MgAl2SiN4 [No. 121] was studied in r²SCAN+rVV10, where its formation enthalpy equals -1.51 eV per atom. BaCeAu4Ge4 [No. 99] was studied in DFT (r2SCAN), where its formation enthalpy equals -0.55 eV per atom. Within DFT (r2SCAN), ScNi2Si2 [No. 139] is found to have a formation enthalpy of -0.81 eV per atom. Within DFT (r2SCAN), LaFeCo [No. 74] is found to have a formation enthalpy of 0.14 eV per atom. Within DFT (r2SCAN), B2 ScMg is found to have a formation enthalpy of -0.04 eV per atom. Within DFT (r2SCAN), orthorhombic VPO4 [No. 63] is found to have a formation enthalpy of -2.55 eV per atom. ZrMoO5 [No. 15] was studied in DFT (r2SCAN), where its formation enthalpy equals -2.72 eV per atom. Within DFT (r2SCAN), V6GeP [No. 200] is found to have a formation enthalpy of -0.55 eV per atom.